DFT results

Zn2Ni6C (P4/mmm), B_C, 1 in every 4 substituted; HSE06; near-Fermi-level density of states (DOS, window half-width ≈ 0.4 eV) 0.292 states/eV per atom